Within r2SCAN+rVV10, a surface Mo atom (bonded to 10 Mo, and to N of the adsorbate; 0.1 Å above the adsorbate-free surface's top heavy atom) beside intact adsorbed SiH3(NMe2) on clean Mo(110) (surface concentration Γ = 0.89 nm⁻²) (remark: at best metastable, as a reacted form is lower) is found to have a shortest Mo–Mo bond of 2.68 Å, a longest Mo–Mo bond length of 3.22 Å and a Mo(surface)-N(adsorbate) bond distance of 2.30 Å.